Formula & Space group & System & Method & Density of states within about 0.4 eV of the Fermi level [states/eV per atom] \\
\hline
Ti2Se3 & R-3 & neutral H interstitial, 30-atom cell & r2SCAN-L & 0.677 \\
tetragonal GeHf$_4$Sn & P4/mcc & - & r2SCAN+SOC & 0.433 \\
LaRh6Sn4 & P-6m2 & Ir substituting for Rh (12-fold site), 1 in 18 & HSEsol & 0.330 \\
hexagonal HfSc$_2$Zn$_6$ & P6/mmm & - & HISS & 0.475 \\